First-principles data

With PBEsol, we obtain for Ba2CuSe3 in Immm a formation energy of -1.38 eV/atom.
With HSE06, we obtain for Mg2Pb2SeTe3 in P-4m2 a formation energy of -0.66 eV/atom.
Calculations on CaLa2Se3 in P-3m1 with r²SCAN yield a formation energy of -2.26 eV/atom.
With PBEsol, we obtain for NaIrSSe in R3m a formation energy of -0.64 eV/atom.
Calculations on Ca2ZnAuN in P4/mmm with SevenNet-l3i5 (machine-learned potential) yield a formation energy of -0.62 eV/atom.
Calculations on Ga2AlP2Sb in Imm2 with MACE-MPA-0 (machine-learned potential) yield a formation energy of -0.35 eV/atom.
With PBEsol, we obtain for Be2Zn3CdSe2Te4 in C2 a formation energy of -0.43 eV/atom.
Calculations on Cd2Zn2Se3Te in C2 with LDA yield a formation energy of -0.54 eV/atom.
With HSE06, we obtain for AgCu2Sn in Amm2 a formation energy of 0.02 eV/atom.
With SG4, we obtain for Hf3ZrCN2 in I4mm a formation energy of -1.39 eV/atom.
Calculations on K4Pb2BiSb3 in Cm with HSE06 yield a formation energy of -0.28 eV/atom.
With revTPSS, we obtain for Mo3S4SeTe in Cm (remark: doubtful: it includes the strain energy of another functional's geometry) a formation energy of -0.76 eV/atom.
With SevenNet-l3i5 (machine-learned potential), we obtain for HfV3N2 in Amm2 a formation energy of -0.98 eV/atom.
With HSE06+D3(BJ), we obtain for TiTe3 in P21/m a formation energy of -0.62 eV/atom.
With mBEEF, we obtain for Au2Al2Se3S in P1 (remark: doubtful: it includes the strain energy of another functional's geometry) a formation energy of -0.60 eV/atom.
Calculations on Pb2SnSe2Te in P3m1 with HSE06 yield a formation energy of -0.49 eV/atom.
With PET-OMAD-S (machine-learned potential), we obtain for La6Ge2SeS3 in C2 a formation energy of -1.66 eV/atom.
Calculations on HfNb2N in P4/nmm with r²SCAN yield a formation energy of -0.90 eV/atom.
With PBEsol, we obtain for RbK2LaI6 in R3 a formation energy of -1.66 eV/atom.
Calculations on AlGa3Sb3As in Pm with r²SCAN yield a formation energy of -0.27 eV/atom.
With LDA, we obtain for HfPtSSe3 in P3m1 a formation energy of -0.95 eV/atom.
Calculations on AgY2ScC in P4/mmm with HSE06 yield a formation energy of -0.39 eV/atom.
With PBEsol, we obtain for PdCd2 in I4/mcm a formation energy of -0.27 eV/atom.
Calculations on Li2CdSnTe3Se in Cm with PET-MAD-S 1.6 (machine-learned potential) yield a formation energy of -0.75 eV/atom.
Calculations on ZrGeO4 in Cmmm with LDA yield a formation energy of -2.84 eV/atom.
Calculations on VWRh6 in P4/mmm with r2SCAN+SOC yield a formation energy of -0.33 eV/atom.
With rSCAN, we obtain for Cs2PtC2 in P-3m1 a formation energy of -0.18 eV/atom.
Calculations on Bi2TeO6 in Ccce with MACE-MPA-0+D3(BJ) (machine-learned potential) yield a formation energy of -1.36 eV/atom.
With HSE06, we obtain for TaCu in Cmcm a formation energy of 0.17 eV/atom.
Calculations on YInBr6 in C2 with r2SCAN+rVV10 yield a formation energy of -1.80 eV/atom.
Calculations on Hf5Ni3 in P4/mmm with RPA@r2SCAN (remark: doubtful: it includes the strain energy of another functional's geometry) yield a formation energy of -0.30 eV/atom.
With PBEsol, we obtain for SrLaPt2Zn2 in P-3m1 a formation energy of -0.74 eV/atom.